Task: estimate the r2SCAN+D3(BJ) result for C5H10N2O6 [P21] (at 8 GPa).
Answer: d_max from O to its first coordination shell 1.267 Å and volumetric strain -20.15 %

Task: estimate the r2SCAN+D3(BJ) result for Kr [Im-3m].
Answer: V/N 47.5 A^3/atom